Simulation summary

When a freestanding Hf0.5Zr0.5O2 membrane with (010) faces and 6 cation layers, derived from the polar oIII polymorph (Pca2_1) (pristine surfaces, applied biaxial strain -3%, c-axis polarization, Hf and Zr occupying alternate cation planes) is calculated with r²SCAN on r²SCAN+rVV10 geometries (remark: not checked against measurements; it may have no barrier to the lower form; only metastable), the surface energy σ (mean of both faces, relative to the equally strained crystal) is 1.92 J/m², the energy with respect to strain-free monoclinic bulk (P21/c) is 647.3 meV per cation and the absolute vacuum-level difference between the two surfaces is 0.02 eV.
When the 3-cation-layer free-standing (001) slab of C2/m θ-Al2O3 (indices defined for lattice constants 11.8, 2.9, 5.6 Å, nothing adsorbed) is calculated with LDA on r²SCAN+rVV10 geometries (remark: not checked against measurements; it may have no barrier to the lower form; only metastable), the surface energy σ (mean of both faces) is 2.17 J/m², the energy referenced to corundum-structured α (R-3c) bulk is 898.3 meV per cation and the absolute vacuum-level difference between the two surfaces is 0.59 eV.
When the 10-cation-layer rutile (P42/mnm) GeO2(001) slab in vacuum (2×2 slab, coverage of 8 H2O per 78 Å² on each face) is calculated with LDA on r²SCAN+rVV10 geometries (remark: the same calculation in r2SCAN+rVV10 missed its lab check), the surface energy σ (mean of both faces, relative to the crystal and free H2O at 0 K) is -1.08 J/m² and the energy of adsorption on the initially bare film, per H2O (negative when energetically favoured) is -2.170 eV.
We ran LDA on rescaled PBEsol geometries on cubic Pt(701) [#225] (unreconstructed (100) vicinal) (remark: not checked against measurements) and found that its surface energy σ is 2.47 J/m². Experimentally, Pt (Fm-3m) has a mean surface energy of 2.28 J/m² (at the melting point).